strontium copper aluminum germanide (SrCuAlGe2) in I-4m2, tetragonal by r2SCAN → imaginary part of the interband dielectric function at 0.5 eV 22, imaginary part of the interband dielectric function at 0.75 eV 17, imaginary part of the interband dielectric function at 1 eV 17, imaginary part of the interband dielectric function at 1.25 eV 17, imaginary part of the interband dielectric function at 1.5 eV 20, imaginary part of the interband dielectric function at 2 eV 19
intermetallic Y2In3Sn in Pmm2, orthorhombic by r2SCAN → imaginary part of the interband dielectric function at 3 eV 15, imaginary part of the interband dielectric function at 5 eV 5.8
intermetallic MnAgZn in P4/nmm, tetragonal by r2SCAN → imaginary part of the interband dielectric function at 0.5 eV 105, imaginary part of the interband dielectric function at 0.75 eV 75, imaginary part of the interband dielectric function at 1 eV 38, imaginary part of the interband dielectric function at 1.25 eV 24, imaginary part of the interband dielectric function at 1.5 eV 15, imaginary part of the interband dielectric function at 2 eV 12
intermetallic TiCoPdSn in F-43m, cubic by r2SCAN → imaginary part of the interband dielectric function at 0.5 eV 66, imaginary part of the interband dielectric function at 0.75 eV 28, imaginary part of the interband dielectric function at 1 eV 30, imaginary part of the interband dielectric function at 1.25 eV 25, imaginary part of the interband dielectric function at 1.5 eV 20, imaginary part of the interband dielectric function at 2 eV 16